unsupported 8-cation-layer (011) slab cleaved from ferroelectric o-HfO2 (Pca21), polar along c, F⁻ addition (positive face) paired with O-to-F exchange (negative face), 1 of each per cell, in-plane area 37 Å² by r²SCAN+rVV10 (remark: not checked against measurements) -> cation interlayer relaxation Δd_7,8 vs. bulk (counted from the P+ surface) -9.7 %
unsupported 8-cation-layer (011) slab cleaved from ferroelectric o-Hf0.5Zr0.5O2 (Pca21), polar axis c, Hf and Zr in alternate planes, at -3% biaxial strain, bare, faces named by its polarization as cut by r²SCAN+rVV10 (remark: this method missed its lab check; the film left that phase as it relaxed, and what it became depends on the search) -> cation interlayer relaxation Δd_7,8 vs. bulk (counted from the P+ surface) -32.8 %
unsupported 10-cation-layer (111) slab cleaved from ferroelectric o-ZrO2 (Pca21), polar axis: c, cell area: 46 Å², adsorbed H2O: 4 per face, H⁺ moved from positive to negative face: 1 by r²SCAN+rVV10 (remark: not checked against measurements) -> cation interlayer relaxation Δd_7,8 vs. bulk (counted from the P+ surface) 0.0 %, cation interlayer relaxation Δd_8,9 vs. bulk (counted from the P+ surface) -0.1 %, cation interlayer relaxation Δd_9,10 vs. bulk (counted from the P+ surface) -0.3 %